Computed values

r²SCAN+rVV10 gives an O vacancy near the interface between monoclinic HfO2(001) and amorphous SiO2, HfO2 on top (2.2 Å into the amorphous SiO2 from interface 1, total charge 0, reaction: among the atoms of Si-Si + a free H atom, a step that breaks Si-Si and Si-O and forms Si-H) (remark: one path at one site in one model; the start is hardly a minimum; not checked against measurements) an energy of the initial state relative to the neutral site alone and a free H atom of -0.13 eV.

r²SCAN+rVV10 gives non-defect Si-O bond near the interface of a-InGaZnO4 covered by a-SiO2 (0.4 Å into the amorphous InGaZnO4 from interface 1, total charge 0, reaction: among the atoms of Si-O + a free H atom, a step that breaks In-O, In-O and Zn-O and forms In-O, Zn-O, Zn-O and O-H) (remark: one path at one site in one model; not checked against measurements) an energy of the initial state relative to the neutral site alone and a free H atom of 0.23 eV.